{"formula": "ZrHf₂Ta₂N₅ (zirconium hafnium tantalum nitride)", "sg": "Imm2", "xc": "PET-MAD-S 1.6 (machine-learned potential)", "formation energy [eV/atom]": -1.56}
{"formula": "intermetallic RuPt", "sg": "P6̄m2", "xc": "DFT-r2SCAN", "formation energy [eV/atom]": 0.14}
{"formula": "Mg₆AsP₂Br₃", "sg": "R32", "xc": "TPSS", "formation energy [eV/atom]": -0.81}
{"formula": "LiSr₃IrO₆ (lithium strontium iridium oxide)", "sg": "R3̄c", "xc": "MACE-MPA-0 (machine-learned potential)", "formation energy [eV/atom]": -2.28}
{"formula": "WSeTe", "sg": "P-3m1", "xc": "DFT (LDA)", "remark": "doubtful: it includes the strain energy of another functional's geometry", "formation energy [eV/atom]": -0.32}
{"formula": "InGaSb2", "sg": "Pmn21", "xc": "MACE-MPA-0 (machine-learned potential)", "formation energy [eV/atom]": -0.13}
{"formula": "Ag₈O₃F", "sg": "P3̄m1", "xc": "BLYP", "formation energy [eV/atom]": -0.33}
{"formula": "intermetallic Ag₂CuSn", "sg": "P2₁/m", "xc": "r²SCAN+SOC", "remark": "doubtful: it includes the strain energy of another functional's geometry", "formation energy [eV/atom]": 0.08}
{"formula": "LaCoAl4", "sg": "Pmma", "xc": "DFT (LDA)", "remark": "doubtful: it includes the strain energy of another functional's geometry", "formation energy [eV/atom]": -0.52}
{"formula": "intermetallic BaGaAu₄", "sg": "P6/mmm", "xc": "DFT (LDA)", "formation energy [eV/atom]": -0.30}
{"formula": "GaBSb₂", "sg": "R3m", "xc": "PET-OMAD-S (machine-learned potential)", "formation energy [eV/atom]": 0.27}
{"formula": "CoNiGeSi", "sg": "Pmn21", "xc": "DFT-PBE", "remark": "doubtful: it includes the strain energy of another functional's geometry", "formation energy [eV/atom]": -0.38}